Simulation summary

r2SCAN run on In2Au4PBi (I4/mmm, #139) finished: volume = 22 Å³ per atom
PBEsol run on RuO2 (P42/mnm), -2.25% biaxial strain in the (001) plane finished: computed band gap = 0.0 eV [experiment: unstrained RuO2 (rutile, P42/mnm): band gap 0 eV (metallic, no gap)]
WC run on HgZnTe2 (P-4m2, #115), biaxially strained by -1.5% in the (001) plane finished: computed band gap = 0.0 eV
r2SCAN+D4 run on CuGaSe2 (I-42m, #121) finished: highest zone-centre vibration of the computed cell = 323.3 cm⁻¹
PBEsol run on Pb2MgSSe2 (Imm2), +1.5% uniaxial strain along [100], other dimensions held finished: energy relative to the unstrained cell = 1.728 meV/atom, uniaxial stress, positive in tension = 1.463 GPa
r2SCAN run on MnB (Cmcm, #63) finished: density of states within about 0.2 eV of the Fermi level = 0.317 states/eV per atom, mean Fermi velocity = 3.356 10⁵ m/s, spin polarisation near the Fermi level = 10.35 %, largest spin moment on one atom = 2.231 μB
r2SCAN run on ZnNbCu4 (F-43m) (remark: without LO-TO splitting) finished: top optical phonon = 372 cm⁻¹
MACE-MPA-0 (machine-learned potential) run on ZrNi3B (Pm-3m, #221) (remark: without LO-TO splitting) finished: top optical phonon = 607 cm⁻¹
DD-RSH-CAM run on MgPbAsP (I2_12_12_1, #24) finished: computed smallest direct gap = 0.645 eV
LDA run on PbZrO3 (Imma) finished: computed band gap = 2.1 eV
PBEsol run on Ga5PAsSb3 (R3m), +1.6% biaxial strain in the (10-10) plane, other dimensions held finished: energy relative to the unstrained cell = 5.528 meV/atom, mean in-plane stress, positive in tension = 2.094 GPa
BLYP run on LaAuCo2 (R3m, #160) finished: density of states within about 0.2 eV of the Fermi level = 0.651 states/eV per atom, mean Fermi velocity = 2.620 10⁵ m/s, spin polarisation near the Fermi level = -34.99 %, largest spin moment on one atom = 1.455 μB